DFT results

Calculations on tetragonal ZnCuSr2O4 (P4/mmm, No. 123) with DFT (r2SCAN) yield a near-Fermi-level density of states (DOS, window half-width ≈ 0.2 eV) of 0.084 states/eV per atom.
Calculations on L12 ZrIr3 (Pm-3m) (on the lattice of ZrPt3) with DFT (PBEsol) yield a near-Fermi-level density of states (DOS, window half-width ≈ 0.2 eV) of 0.752 states/eV per atom and a mean Fermi speed of 4.865 10⁵ m/s.
With DFT (LDA), we obtain for orthorhombic Ag3Ru5 (Amm2, No. 38) (in the Ru5Rh3 lattice) a near-Fermi-level density of states (DOS, window half-width ≈ 0.2 eV) of 1.045 states/eV per atom.
With DFT (LDA), we obtain for tetragonal RuSi2 (I4/mcm, No. 140) a near-Fermi-level density of states (DOS, window half-width ≈ 0.2 eV) of 0.437 states/eV per atom.
With DFT (r2SCAN), we obtain for tetragonal PdPt6Ti (P4/mmm, No. 123) a near-Fermi-level density of states (DOS, window half-width ≈ 0.2 eV) of 0.863 states/eV per atom.
With DFT (r2SCAN), we obtain for Ba2Cd6BiSb (Amm2) a near-Fermi-level density of states (DOS, window half-width ≈ 0.2 eV) of 0.204 states/eV per atom.
Calculations on tetragonal Mg2LaBa (P4/mmm, No. 123) with MS0 yield a near-Fermi-level density of states (DOS, window half-width ≈ 0.2 eV) of 1.054 states/eV per atom and a mean Fermi speed of 2.954 10⁵ m/s.
With hybrid DFT (HSE06), we obtain for rhombohedral GaCuAuLa (R3m, No. 160) a near-Fermi-level density of states (DOS, window half-width ≈ 0.2 eV) of 0.452 states/eV per atom and a mean Fermi speed of 5.196 10⁵ m/s.
Calculations on rhombohedral Ga2In2SbN5 (R3m, No. 160) with TASK yield a near-Fermi-level density of states (DOS, window half-width ≈ 0.2 eV) of 0.301 states/eV per atom.
Calculations on Co5Pt (Cmmm) with DFT (PBEsol) yield a near-Fermi-level density of states (DOS, window half-width ≈ 0.2 eV) of 1.104 states/eV per atom, an electron spin polarization in an energy window around EF of -68.44 %, an arithmetic mean of the Voigt and Reuss shear moduli of 116.3 GPa, a VRH-averaged elastic modulus E of 301.1 GPa, a maximum site-projected spin moment of 1.724 μB and a Poisson's ratio (Voigt–Reuss–Hill average) of 0.294.
With hybrid DFT (HSE06), we obtain for tetragonal RuWTaTi (P4mm, No. 99) a near-Fermi-level density of states (DOS, window half-width ≈ 0.2 eV) of 0.405 states/eV per atom and a mean Fermi speed of 5.989 10⁵ m/s.
Calculations on hexagonal germanium diselenide (P6_3mc, No. 186) (-4.5% biaxial strain parallel to (0001)) with vdW-DF-cx yield a near-Fermi-level density of states (DOS, window half-width ≈ 0.2 eV) of 0.319 states/eV per atom, a strain energy of 35.72 meV/atom and an average in-plane normal stress (+ tensile, − compressive) of -6.168 GPa.
Calculations on orthorhombic titanium triselenide (Cmcm, No. 63) with MVS yield a near-Fermi-level density of states (DOS, window half-width ≈ 0.2 eV) of 0.077 states/eV per atom.
With vdW-DF2, we obtain for trigonal Hf2O (P-3m1, No. 164) (in the Ti2O lattice) a near-Fermi-level density of states (DOS, window half-width ≈ 0.2 eV) of 0.200 states/eV per atom and a mean Fermi speed of 6.873 10⁵ m/s.
With DFT (PBEsol), we obtain for tetragonal NiZnP (P4/nmm, No. 129) a near-Fermi-level density of states (DOS, window half-width ≈ 0.2 eV) of 0.406 states/eV per atom, an arithmetic mean of the Voigt and Reuss shear moduli of 59.18 GPa, a VRH-averaged elastic modulus E of 156.0 GPa, a single-crystal elastic constant C11 of 215.8 GPa, a single-crystal elastic constant C12 of 84.35 GPa and a single-crystal elastic constant C13 of 104.8 GPa.
Calculations on rhombohedral PtLiF6 (R-3, No. 148) with DFT (r2SCAN) yield a near-Fermi-level density of states (DOS, window half-width ≈ 0.2 eV) of 1.053 states/eV per atom.
With SCAN, we obtain for Zr6Si2Al (P-62m) (on the lattice of Zr6Ga2Al) a near-Fermi-level density of states (DOS, window half-width ≈ 0.2 eV) of 1.042 states/eV per atom.
Calculations on orthorhombic ZnBa2Si (Amm2, No. 38) with DFT (PBEsol) yield a near-Fermi-level density of states (DOS, window half-width ≈ 0.2 eV) of 0.809 states/eV per atom, a mean Fermi speed of 1.977 10⁵ m/s, an arithmetic mean of the Voigt and Reuss shear moduli of 11.01 GPa, a VRH-averaged elastic modulus E of 28.69 GPa, an orientationally averaged unscreened plasma frequency of 1.580 eV and a directionally averaged resistivity–mean free path product of 50.89 10⁻¹⁶ Ω m².
With r²SCAN+D3(BJ)-ATM+SOC, we obtain for tetragonal AgPd2Sc (P4/mmm, No. 123) a near-Fermi-level density of states (DOS, window half-width ≈ 0.2 eV) of 0.351 states/eV per atom and a mean Fermi speed of 2.543 10⁵ m/s.
Calculations on tetragonal PdBaSiGe2 (I4mm, No. 107) (+3% biaxial strain parallel to (100)) with DFT (LDA) yield a near-Fermi-level density of states (DOS, window half-width ≈ 0.2 eV) of 0.358 states/eV per atom, a strain energy of 14.67 meV/atom and an average in-plane normal stress (+ tensile, − compressive) of 3.724 GPa.
Calculations on Ta2Ti2GeSi (P4mm) (+2.25% shear strain between [110] and [001]) with hybrid DFT (HSE06) yield a near-Fermi-level density of states (DOS, window half-width ≈ 0.2 eV) of 0.400 states/eV per atom, a strain energy of 1.329 meV/atom and a shear stress σs of 1.557 GPa.
With DFT (LDA), we obtain for hexagonal titanium ditelluride (P6_3mc, No. 186) a near-Fermi-level density of states (DOS, window half-width ≈ 0.2 eV) of 0.515 states/eV per atom.
With HISS, we obtain for orthorhombic Cu2ZrY (Amm2, No. 38) a near-Fermi-level density of states (DOS, window half-width ≈ 0.2 eV) of 0.739 states/eV per atom and a mean Fermi speed of 2.518 10⁵ m/s.
With DFT (r2SCAN), we obtain for tetragonal Ga2RhV5 (P-4m2, No. 115) a near-Fermi-level density of states (DOS, window half-width ≈ 0.2 eV) of 0.535 states/eV per atom.